## CH₃CH* ⟶ CH₃C* + H* at the Si-terminated (011) facet of PtSi (lattice constants b < a < c)
harmonic transition-state theory on RPBE//rev-vdW-DF2 results
remark: the surface itself rearranges
base-10 logarithm of the per-site reverse rate constant in s⁻¹ at 300 °C and unit coverages: 2.7

## dissociation of adsorbed SiI₃CH₂CHCH₂ into adsorbed SiI₂CH₂CHCH₂ and I on the Co/Si-terminated CoSi(100) surface
harmonic transition-state theory on r²SCAN+rVV10//rev-vdW-DF2 results
remark: the same calculation in rev-vdW-DF2 missed its lab check on barriers; a pose with a barely broken bond is lower; the slab's lower magnetic state isn't used
base-10 logarithm of the per-site reverse rate constant in s⁻¹ at 300 °C and unit coverages: -3.4

## decomposition of surface-bound CH₃N(CH₃)CHO to surface-bound CH₃N(CH)CH₃ and oxygen adatom on Cu(111)
harmonic transition-state theory on RPBE//rev-vdW-DF2 results
base-10 logarithm of the per-site reverse rate constant in s⁻¹ at 300 °C and unit coverages: 9.8
log10 of the reactive sticking probability at 300 °C: -23.6

## the reaction SiH3N(C(CH3)(NCH3))(CH3)* → SiH2N(C(CH3)(NCH3))(CH3)* + H* on Si-terminated NiSi2(111)
harmonic transition-state theory on RPBE//rev-vdW-DF2 results
remark: it probably has a faster way to split
base-10 logarithm of the per-site reverse rate constant in s⁻¹ at 300 °C and unit coverages: 4.7
log10 of the reactive sticking probability at 300 °C: -10.8

## reaction RhCl(PF₃)₂* + Al* → Rh(PF₃)₂* + AlCl* on the Rh(111) surface
harmonic transition-state theory on optB88-vdW//rev-vdW-DF2 results
remark: the same calculation in rev-vdW-DF2 missed its lab check on barriers; a lower minimum than the products' lies just after the saddle
base-10 logarithm of the per-site reverse rate constant in s⁻¹ at 300 °C and unit coverages: 6.4

## the reaction Co(tmeda)(C2H5)Cl* → Co(tmeda)Cl* + C2H5* on Al/Co-terminated CoAl(110), tmeda: tetramethylethylenediamine
harmonic transition-state theory on rev-vdW-DF2 results
remark: this method missed its lab check on barriers; a lower path, on which other bonds change too, may exist; no saddle, as the path falls straight to the products
base-10 logarithm of the per-site reverse rate constant in s⁻¹ at 300 °C and unit coverages: 0.4

## the reaction CH2NCH* → CH2N* + CH* on Si-terminated tetragonal WSi2(112)
harmonic transition-state theory on r²SCAN+rVV10//rev-vdW-DF2 results
remark: the same calculation in rev-vdW-DF2 missed its lab check on barriers; the surface itself rearranges; the barrier may be too low, as DFT didn't follow the whole path
base-10 logarithm of the per-site reverse rate constant in s⁻¹ at 300 °C and unit coverages: -6.4

## reaction NiCp(NO)* + O* → Ni(cyclo[CCHCHCHCH])(NO)* + OH* on Ni(111)
harmonic transition-state theory on RPBE//rev-vdW-DF2 results
remark: a ligand is bound by another atom than usual
base-10 logarithm of the per-site reverse rate constant in s⁻¹ at 300 °C and unit coverages: 4.5